First-principles data

## monoclinic Rb₂AlPu₃O₁₂ in No. 12
r2SCAN+U results
Pu 5f orbital occupancy per atom: 4.7
occupied Pu 5f band center relative to the valence band maximum: -2.00 eV
O 2p orbital occupancy per atom: 4.5
occupied O 2p band center relative to the valence band maximum: -2.52 eV

## orthorhombic RhIr₂Zn₈ in No. 71
r2SCAN results
Rh 4d orbital occupancy per atom: 8.8
DOS-weighted average of E − E_F over occupied Rh 4d states: -2.50 eV
Ir 5d orbital occupancy per atom: 8.7
DOS-weighted average of E − E_F over occupied Ir 5d states: -2.51 eV
Zn 3d orbital occupancy per atom: 10
DOS-weighted average of E − E_F over occupied Zn 3d states: -7.40 eV

## Nd2MoTe4O14 in P-1
r2SCAN results
Te 5p orbital occupancy per atom: 1.9
occupied Te 5p band center relative to the valence band maximum: -4.10 eV
O 2p orbital occupancy per atom: 4.9
occupied O 2p band center relative to the valence band maximum: -2.43 eV

## tetragonal Ta₂Ru₅SiB₂ in No. 127
r2SCAN results
B 2p orbital occupancy per atom: 2.4
DOS-weighted average of E − E_F over occupied B 2p states: -4.78 eV